DFT results

Formula  Space group  System  Functional  Remark  Result
monoclinic (P21/c) HfO2 with Si on 3.12% of the cation sites and uncompensated vacancies on 1.56% of the O sites  -  stress-free, one quasi-random Hf31SiO63 cell  LDA  not checked against measurements  minimum pseudocubic lattice parameter 5.061 Å; middle pseudocubic lattice parameter 5.123 Å; largest pseudocubic lattice parameter 5.234 Å
gaseous GeF4(py)  -  py: pyridine  PBE0-D3(BJ)  -  Ge-F bond length (central atom to ligand) 1.722 Å; Ge-N bond length (central atom to ligand) 2.116 Å; q_IAO of the central Ge 1.91 e; QTAIM charge on the central Ge 2.70 e
Zn-substituted wurtzite Al0.67Sc0.33N, 6.25% on cation sites, with 2.08% of N sites vacant to compensate  -  0 GPa, Al29Sc16Zn3N47 quasirandom supercell, single configuration  r²SCAN+rVV10  -  static dielectric constant in the c-plane, strain-clamped 9.67; static dielectric tensor component ε33 at fixed strain 13.31
gas-phase ion-pair formation e⁻ + ZrPhCl3 → ZrPhCl2⁺ (rearranged) + Cl⁻ + e⁻  -  -  r²SCAN-D4//ωB97X-D3(BJ)  not checked against measurements  thermochemical threshold at 0 K 8.16 eV
slab model of the cubic ZrO2 (110) surface (Fm-3m, free-standing, 3 cation layers)  -  clean surface, symmetry-constrained  r²SCAN+rVV10  not checked against measurements; keeps its phase only while its symmetry is held  tensile (+) or compressive (−) surface stress along the cell's 5.08 Å axis -1.22 N/m; surface stress perpendicular to the 5.08 Å cell edge (tensile positive) 6.59 N/m; unsigned shear surface stress along the cell's 5.08 Å side 0.01 N/m
ScSi  Cmcm  stoichiometric crystal  RPBE + transition-state theory with r²SCAN vibrations  the same calculation in r2SCAN missed its lab check on diffusion in compounds; a lower path may exist  local Arrhenius slope at 300 °C, as an activation energy, of the net-transport (not tracer) diffusivity of Si in the a direction 4.46 eV; log₁₀ of the a-axis Si diffusivity for net mass transport (not the tracer diffusivity) in cm²/s at 100 °C -59.5; log₁₀ of the a-axis Si diffusivity for net mass transport (not the tracer diffusivity) in cm²/s at 300 °C -38.4; log₁₀ of the a-axis Si diffusivity for net mass transport (not the tracer diffusivity) in cm²/s at 400 °C -32.6
α-quartz SiO2  P3221  complex of nitrogen substituting for oxygen and an interstitial fluorine atom, charge -1, spin 1/2, about C1 symmetry, nucleus: Si with 3 O at 1.62 to 1.63 Å and 1 N at 1.69 Å, 1.69 Å from the atom with the most spin  PBEsol on HSE06 geometries  -  net unpaired spin inside the atomic Voronoi polyhedron 0.026 electrons
clean (010) surface of orthorhombic NiSi (Pnma, b < a and b < c)  -  inhibitor layer of (dimethylamino)trimethylsilane (bound by SiMe3(NMe2) → SiC5H14N* + ½ H2), in-plane cell area 1.13 nm²  r²SCAN+rVV10  this method missed its lab check on layers' densities and losses; another form might fill its gaps; the full layer is bonded otherwise than a lone molecule; the slab has a lower form  saturation coverage, until sites run out or further molecules gain over 0.5 eV less than the first 0.9 molecules per nm²
Al(Me-amd)Cl adsorbed on Al/Rh-terminated RhAl(110)  -  Me-amd: N,N'-dimethylacetamidinate  r²SCAN+rVV10//rev-vdW-DF2  the same calculation in rev-vdW-DF2 missed its lab check  energy of formation from Al(s), CH4(g), NH3(g), HCl(g) and H2(g) 0.64 eV
a free-standing (100) film of 6 cation layers cut from brookite (Pbca) TiO2  -  indexed on a 9.2 × 5.4 × 5.1 Å cell, with 3 H2O taken up on each face per 28 Å² cell  one-shot HSE06 on r²SCAN+rVV10 orbitals and geometries  not checked against measurements; some molecules are loosely bound and turn easily; sensitive to the arrangement of H; the k-mesh can miss a band edge  ionisation energy (mean of both faces) 7.62 eV
lone magnesium adatom on suspended monolayer 1H-TaS2 with a tantalum monovacancy  -  as adsorbed  rev-vdW-DF2  the same calculation in r2SCAN+rVV10 missed its lab check  distance of the atom from the monolayer mid-plane 0.00 Å
gas-phase electron-impact dissociative ionization e + BaI2 → BaI⁺ + I + 2e  -  -  r²SCAN-D4//ωB97X-D3(BJ)  not checked against measurements  thermochemical threshold at 0 K 8.80 eV
amorphous In-Ga-Zn oxide (In:Ga:Zn = 3:1:2)  -  O atom (bonded to 2 In and 1 Ga; 2.46 Å from the defect) at an O vacancy holding two H (charge 0; as two H on metals; the missing O was bonded to 4 In; nearest metals In at 1.9 Å, In at 2.2 Å, In at 2.4 Å, In at 2.4 Å and Ga at 3.4 Å)  r2SCAN  not checked against measurements; a learned potential made the glass; with the core hole its sign may differ  O 1s binding energy shift in the initial-state approximation, relative to the O mean in the pristine film 0.42 eV; O 1s binding energy shift in the initial-state approximation, relative to the same atom without the defect -0.04 eV
neutral Pd atom interacting with a neutral Re atom in vacuum  -  lowest-energy state found, zero impact parameter, as a function of c.m. collision energy  scalar-relativistic PBE0  not checked against measurements  minimum interatomic separation R_min in a collision at 300 eV 0.957 Å; minimum interatomic separation R_min in a collision at 1000 eV 0.729 Å; minimum interatomic separation R_min in a collision at 3000 eV 0.536 Å
the gas-phase dissociative ionization e⁻ + Me2S → SMe⁺ + CH3 + 2 e⁻  -  parent molecule: dimethyl sulfide  CCSD(T)//ωB97X-D3(BJ)  not checked against measurements  thermochemical threshold at 0 K 12.29 eV
rutile TiO2 with 3 Ga for Ti and 3 Ta for Ti in 8 formula units  -  one quasi-random cell, stress-free, space group Imm2, the ideal rutile cell's axes a ≤ b  PBEsol  the same calculation in r2SCAN+rVV10 missed its lab check; the cell is polar, so this may be a frozen ferroelectric's response; its symmetry isn't settled; undoped rutile TiO2 comes out much too soft  soft TO mode frequency for E ∥ a 9 1/cm; polar soft-mode frequency ωSM along b 9 1/cm; frequency of the soft mode polarized along c 266 1/cm; fractional soft-mode contribution to ε_ion along a 0.37; ratio of the soft-mode dielectric strength to the ionic permittivity along b 0.37; relative contribution of the soft mode to the lattice dielectric constant along c 0.19
InGaZnO4 (amorphous, low density, 5.53 g/cm³)  -  Ga atom (neighbours O at 1.84, 1.87, 1.88 and 1.92 Å; nearest metal Ga at 2.82 Å; 2.29 Å from the defect) at an O vacancy (charge +2; the missing O was bonded to 1 Ga and 3 Zn; nearest metals Ga at 2.3 Å, Zn at 2.6 Å, Zn at 3.1 Å, Zn at 3.5 Å and Ga at 3.6 Å)  HSE06 ΔSCF on r²SCAN geometries  not checked against measurements; a learned potential made the glass; without the cell's charged background, about 0.2 eV higher per unit of positive charge  Ga 2p XPS binding energy shift vs. the mean over Ga atoms in the defect-free film 0.78 eV
N solute at the (10-12)[1-210] STGB in hcp Ru  -  interstitial, 1.46 solute atoms/nm²  r2SCAN  -  closest N-Ru approach 1.95 Å; Bader partial charge on the N solute -1.03 e; expansion normal to the boundary relative to the clean boundary 0.09 Å
clean Si(001)-(2×1) surface  -  band of the antisymmetric Ge-Si stretch of SiH2 bonded to two Ge (one mode per cell) at the reacting site after the step SiH2(g) → SiH2* (at the two atoms of one dimer (bare Ge and bare Ge)), 2.4 nm² per periodic cell  PBEsol  not checked against measurements; the product may have lower forms; less sure, as it couples to atoms that were held  surface-normal component of the infrared intensity per cell 0.1 km/mol
AlF2(a) → AlF(a) + F(a) on the Rh(211) facet  -  -  rev-vdW-DF2  this method puts whole depositions too far uphill  reaction energy with each species adsorbed separately 0.30 eV
the aqueous cleavage of the Si-O bond of Si(NH2)(OH)2-OSiH3 (a cluster model of silicon oxynitride) by water (helped by H3PO4)  -  3 further explicit waters, etchant at 1 mol/L, associative path  ωB97M-V/SMD//B3LYP-D4  this method missed its lab check; in ωB97M-V/SMD it lies below a neighboring minimum, so is no barrier from that side  G(TS2) − G(separated reactants) for H transfer at 25 °C -1.1 kJ/mol; Gibbs free energy change at 25 °C from the isolated reactants to the third transition state (transfer of hydrogen) 11.6 kJ/mol
a C dangling bond (backed by three Si) near the interface of nitrided SiO2 on the polar faces of 4H-SiC  -  0.9 Å into the 4H-SiC from interface 2, the C face, (000-1), of 4H-SiC against nitrided SiO2, total charge 0, reaction: C• + H2 → C-H + H  RPBE  one path at one site in one model; the same calculation in HSE06 missed its lab check  forward energy barrier 0.04 eV; reverse barrier 0.00 eV; reaction energy 0.04 eV
Mo/N-terminated β-Mo2N(001) with adsorbed C2H4  -  -  detailed balance with unit sticking on optB88-vdW//rev-vdW-DF2  the same calculation in rev-vdW-DF2 missed its lab check on binding energies  log10(k_des/s⁻¹) at 200 °C 1.3; log10(k_des/s⁻¹) at 300 °C 4.0; log10(k_des/s⁻¹) at 400 °C 5.8
SiI3CH2CHCH2* dissociation to SiI2CH2CHCH2* + I* on Ni-terminated δ-Ni2Si(100) (cell axes ordered b < a < c)  -  -  r²SCAN+rVV10//rev-vdW-DF2  the same calculation in rev-vdW-DF2 missed its lab check  activation energy from the adsorbed reactant 0.44 eV; transition-state energy referenced to the vapour-phase reactant -2.26 eV